Computed values

According to HSE, H interstitial near the amorphous La₂O₃/amorphous SiO₂ interface (1.6 Å into the amorphous La2O3 from interface 2, bonded to 1 La + 1 O at charge +1, bonded to 4 La at charge -1) (remark: one site in one model; the H stays a proton, with its electrons on the stack's own atoms; this method missed its lab check) has an isotropic hyperfine coupling constant A_iso of the 139La nucleus with the most spin density, charge state 0 of 384.2 MHz.